Simulation summary

Calculations on the (113) surface of Pd4AgHg3 (space group P4/mmm) with r²SCAN yield a work function φ of 4.47 eV.